Simulation summary

Calculations on triclinic Ca2Hf5O12 in No. 2 with DFT (PBE) yield a mass density of 7.93 g/cm^3 and an energy relative to competing phases of 25 meV atom⁻¹. With r2SCAN meta-GGA, we obtain for rhombohedral RbErO2 in No. 166 a mass density of 7.12 g/cm^3 and an energy relative to competing phases of -108 meV atom⁻¹. With r2SCAN meta-GGA, we obtain for PtSn2O6 in Pnnm (no spin) a mass density of 7.38 g/cm^3 and an atomization energy per atom of 4.63 eV per atom. Calculations on orthorhombic Zr3Rh2IrBi3 in No. 44 with r2SCAN+D4 yield a mass density of 10.95 g/cm^3 and an energy relative to competing phases of 0 meV atom⁻¹.